Ir$_{3}$PtAl$_{4}$ (P4/mmm, tetragonal), neutral missing Al atom (13-fold site), 32-atom supercell, referenced to the pure elements by TPSS (remark: doubtful: it includes the strain energy of another functional's geometry) => formation enthalpy 2.4 eV
hcp tin, (11$\bar{2}$0) slab, 10.1 Å thick by PET-OMAD-S (machine-learned potential) => surface energy per unit area 0.4 J/m2 [experiment: Sn (I41/amd): mean surface energy = 0.685 J/m² (at the melting point)]
ordered PdSe$_{0.5}$S$_{1.5}$ (P2$_{1}$, monoclinic) by r²SCAN => mean atomic volume 21 Å³/atom
Sc$_{2}$Ge (P4/nmm, tetragonal), Bi replacing Ge, 1/8 substitution by WC => average DOS within approximately ±0.4 eV of the Fermi level 0.909 states/eV per atom
ZrRh$_{6}$Ge$_{4}$ (P$\bar{6}$m2, hexagonal) by HSE => average DOS within approximately ±0.4 eV of the Fermi level 0.311 states/eV per atom
W2RhCo (I4/mmm) by HSEsol => average DOS within approximately ±0.4 eV of the Fermi level 0.375 states/eV per atom
CoNiPt$_{2}$ (P4/mmm, tetragonal) by PET-OMat-S (machine-learned potential) => mixing enthalpy with respect to P4/mmm CoPt and P4/mmm NiPt 5.069 meV per atom
germanium (Ge) (P$\bar{3}$m1, trigonal) by PBEsol+SOC => theoretical electronic gap between occupied and empty levels 0.000 eV